Calculated properties

V3PtN (C2/m), (100) facet, 8.8 Å thick film by HSE03 (remark: doubtful: it includes the strain energy of another functional's geometry) => surface energy 2.70 J/m2
Mg2Ta2O7 (P-1), (010) facet, 15.4 Å thick film by GGA-PBEsol => electron affinity 2.80 eV
D019 Fe3Ge (P63/mmc), (10-11) surface, 15.1 Å film by optPBE-vdW (remark: doubtful: it includes the strain energy of another functional's geometry) => surface energy 2.06 J/m2
YScSi (I4/mmm), (100) facet, 8.3 Å thick film by r2SCAN meta-GGA => mean distance to the nearest neighbour 2.852 Å, distance between the film's outermost nuclei 6.962 Å, shortest distance between two atoms 2.712 Å
Li4Mg4Bi3As (P-43m) by GGA-PBEsol => electron effective mass 0.06 m_e
Ti2CSn (C2/m) by HSE06 hybrid DFT => volume 14.9 Å³/atom
AgCuIn2Te4 (I-42m), (100) surface, 9.5 Å film by DFT-LDA => calculated smallest direct gap 0.262 eV
BaAgBi (P-6m2), As-on-Bi substitution (AsBi), 25% As substitution by HSE06 hybrid DFT => density of states within about 0.4 eV of the Fermi level 0.053 states/eV per atom
CaRhN (P4/mmm), (110) surface, 7.5 Å film by GGA-PBEsol (remark: doubtful) => work function 3.65 eV
Ni5AuAgIn5 (Cm), Cu-on-Ni substitution (CuNi) (site 1 of 3), substituted fraction x = 1/15 by HSE06 hybrid DFT => substitution energy 0.18 eV
BeCu2I4 (I-42m), neutral native Be interstitial (Be_i), calculated in a cell of 35 atoms by r2SCAN meta-GGA => largest shift of a host atom 3.184 Å
In4Ga3Sb7 (Cm), neutral Ga vacancy (VGa) (site 1 of 3), 42-atom supercell, referenced to the pure elements by GGA-PBEsol (remark: doubtful) => formation energy 2.12 eV
In5NP4 (R3m) by GGA-PBEsol => formation energy -0.06 eV/atom
KNaCu2Te2 (P-3m1), (11-20) facet, 11.0 Å thick film by PBEsol+D3(BJ) => ionization potential 4.12 eV
Cu2HgSnS4 (I-42m), Mg-on-Cu substitution (MgCu), substituted fraction x = 1/8 by PET-OMat-S (machine-learned potential) => substitution energy -1.67 eV
Ca6Mg5Al (Immm) by GGA-PBEsol => volume 29.1 Å³/atom